MgPtSi in Pnma was studied in r2SCAN+rVV10, where its net spin moment equals 0.00 Bohr magnetons per atom.